DFT results

Within r2SCAN+rVV10, triclinic chloryl fluoride (space group No. 2) is found to have a formation energy of -0.3 eV/atom.
Within r²SCAN, cubic MnTh (space group No. 221) is found to have a formation energy of 0.1 eV/atom.